At the PBE0-D3(BJ)//ωB97X-D3(BJ) level, the splitting of a free NbFCl molecule into neutral NbF and Cl fragments (remark: not checked against measurements) shows a bond cleavage energy at 0 K of 5.05 eV.
At the RPBE//r2SCAN+rVV10 level, the reaction SiMe3* → SiMe2* + Me* (further dissociation; following SiMe3(NMe2) → SiMe3* + NMe2*; the grafted Si is bonded to one Pt of the surface) on Pt(111) surface, no adsorbates or surface termination groups (in-plane supercell area 1.07 nm²) (remark: not checked against measurements; its electronic state is in doubt) shows an E_act, measured from the start of the reaction coordinate of 0.72 eV and an activation energy of the reverse reaction of 0.29 eV.
At the RPBE level, substitutional rhenium in Cu (Fm-3m, #225) (remark: the same calculation in PBEsol missed its lab check) shows a diagonal component of the isotropic elastic dipole tensor, P11 = P22 = P33 (positive for lattice expansion) of 2.8 eV.
According to PBE0-D3(BJ)//ωB97X-D3(BJ), the gas-phase reaction e + ScO(OH) → Sc(OH) + O⁺ + 2e (remark: not checked against measurements) has a thermodynamic threshold energy at 0 K of 20.44 eV.
At the r2SCAN+rVV10 + spin-orbit coupling level, an adatom of H on free-standing monolayer MoS2 (2H) under 4% biaxial tension (remark: a shallow level, mostly set by the cell's size; depends on the cell's size; such values missed their lab check) shows an ε(0/+) − Ev of 0.46 eV, an Ec − ε(0/+) of 0.42 eV and a (+1/0) charge transition level relative to the vacuum level of -5.44 eV.
At the HSE06 on r2SCAN geometries level, an O atom (bonded to 2 In and 1 Zn at 1.93 to 2.12 Å) in amorphous In-Ga-Zn oxide (In:Ga:Zn = 5:1:6) (defect-free, quenched sample 4) (remark: such values missed their lab check; a learned potential made the glass) shows a ¹⁷O quadrupole coupling C_Q (eQV_zz/h) of 5.20 MHz.
According to HSE06 hybrid DFT, a phosphorus interstitial in cubic GaAs (using elemental reference phases for the atomic chemical potentials) (remark: a lower state may be missing; not checked against measurements) has an energy of defect formation with the Fermi level at the gap centre of 3.41 eV, a lowest-formation-energy charge state at midgap of 1 e, a formation energy (charge +1, Fermi level at VBM) of 2.73 eV, a formation energy (charge 0, Fermi level at VBM) of 3.67 eV and a formation energy (charge -1, Fermi level at VBM) of 4.66 eV.
At the PBE0-D3(BJ)//ωB97X-D3(BJ) level, gaseous Ir(Me-amd)(CO) (name: carbonyl(N,N'-dimethylacetamidinato)iridium) (remark: not checked against measurements) shows an ionisation energy (vertical) of 6.93 eV, an ionization energy (adiabatic) of 6.70 eV, a VEA of 0.69 eV, an electron affinity (adiabatic, anion rearranged) of 1.25 eV and a VDE of the anion after isomerisation of 2.56 eV.
At the transition-state theory on r2SCAN+rVV10 level, H2 adsorbed on a full inhibitor layer of pivalic acid (bound by tBuCOOH + OH* → C5H9O2* + H2O; 0.7 per nm²) on methylated amorphous SiO2 with 2.8 Si-CH3/nm² and 1.4 OH/nm² (model of SiOCH) (cell footprint 1.45 nm², gas pressure set to 10 Pa) (remark: this method missed its lab check on layers' densities and losses; one patch of a glass that a learned potential made; the slab may have a lower form) shows a log10(θ) at adsorption-desorption equilibrium for the intact molecule, 250 °C, reactions ignored of -6.8.
According to HSE06 hybrid DFT, an O vacancy in a stack of orthorhombic Hf0.5Zr0.5O2 between W(001) electrodes (host: orthorhombic Hf0.5Zr0.5O2, site coordination: 1 Hf + 2 Zr, distance from electrode surface plane: 4.1 Å at interface 1, density: 7.5×10¹³ cm⁻²) (remark: one site in one model; not checked against measurements) has an E_f at the electrode's EF (O2 molecule reference) of 6.19 eV, a ΔE_scav for O from this site to an interstitial position in the bulk-like part of the electrode (< 0 favourable) of 6.24 eV and a ΔE for O transfer from this site to the nearest interface (negative = exothermic) of 1.52 eV.
According to transition-state theory on r2SCAN+rVV10, the reaction N-H* + Ru(tmm)(CO)3 → N-Ru(CO)3(tmm·H)* (Ru(tmm)(CO)3 = tricarbonyl(trimethylenemethane)ruthenium) at a full inhibitor layer of acetylacetone (enol) (bound by Hacac + NH2* → C5H7O2* + NH3; 3.4 per nm²), less one molecule per cell, on amorphous Si3N4, surface groups: 4.3 NH2/nm² + 4.3 NH/nm² (cell footprint 1.16 nm², gas pressure set to 10 Pa) (remark: not checked against measurements; its edge-sharing tetrahedra may be unusually reactive; one patch of a glass that a learned potential made; other bonds change too; the product can fall back, so it assumes a further step that takes 1 s; the slab has a lower form; with estimated vibrations) has a log10 of net reaction events per site per second at 150 °C, disregarding competing reactions of -26.1, a log10 of net reaction events per site per second at 250 °C, disregarding competing reactions of -21.6 and a log10 of net reaction events per site per second at 350 °C, disregarding competing reactions of -20.2.
According to PBE0-D3(BJ)//ωB97X-D3(BJ), the YCl2(NH3)⁺ + Cl + 2e⁻ channel in electron ionization of gaseous YCl3(NH3) (remark: not checked against measurements) has a thermodynamic threshold energy at 0 K of 11.19 eV.
According to PBEsol + Boltzmann transport with a constant mean free path, Ni3Sn-type ZrNi3 (r2SCAN-relaxed structure) (remark: the same calculation in r2SCAN missed its lab check; a component's sign depends on the scattering that is assumed; so anisotropic that a polycrystal's value can lie far from the mean) has a normal Hall coefficient at 295 K (low field along a, negative for n-type conduction) of -3.74 ×10⁻¹⁰ m³/C, an initial slope dρ_H/dB of the ordinary Hall resistivity at 295 K for B ∥ c (negative if electron-like) of 13.0 ×10⁻¹⁰ m³/C and a low-field ordinary Hall constant at 295 K, averaged over field directions (positive if hole-like) of 1.84 ×10⁻¹⁰ m³/C.
At the transition-state theory on r2SCAN+rVV10 level, the reaction Si3H8 → SiH(SiH3)2* + H* (opening one of the surface's Si-Si bonds) on Si(100)-(2×1), with one H on each dimer atom (1.18 nm² cell, gas at 10 Pa) (remark: this method missed its lab check on sticking probabilities; with estimated vibrations) shows a log10 of the frequency factor for reaction of the adsorbed molecule in s⁻¹ at 250 °C of 13.2 and a log10 of the rate constant from the adsorbed state in s⁻¹ at 250 °C of -8.9.
According to ωB97M-V/SMD//B3LYP-D4 with 12 explicit outer waters, the [Hg(NH3)5]2+ cation in aqueous media (trigonal bipyramid, spin singlet) has an intrinsic atomic orbital charge summed over the explicit outer waters of 0.22 e.
According to rev-vdW-DF2, the reaction CHC* → CH* + C* on Co/Si-terminated CoSi(100) precovered with 12.8 Si per nm² (slab cell with a surface area of 1.17 nm²) (remark: this method missed its lab check on clean surfaces' barriers; the surface itself rearranges; the barrier may be too high, as the path starts above the reactants' lowest state; the products may have a lower form, or attract) has an activation barrier for the back reaction starting from separately adsorbed products of 0.78 eV.